DFT results

At the DFT (r2SCAN) level, CaLaNi4Si2 [P-6m2] shows an imaginary dielectric function ε2 (interband only) at 0.5 eV of 34, an imaginary dielectric function ε2 (interband only) at 0.75 eV of 32, an imaginary dielectric function ε2 (interband only) at 1 eV of 19, an imaginary dielectric function ε2 (interband only) at 1.25 eV of 17, an imaginary dielectric function ε2 (interband only) at 1.5 eV of 14 and an imaginary dielectric function ε2 (interband only) at 2 eV of 11.